First-principles data

ClNbO$_{4}$ (No. 11) was studied in HSE, where its calculated direct gap E$_{g}$^dir equals 2.47 eV.
Within HSE, N$_{2}$Sr$_{2}$Zn (No. 139) is found to have a calculated direct gap E$_{g}$^dir of 1.69 eV and a calculated band gap in the presence of spin-orbit coupling of 1.65 eV.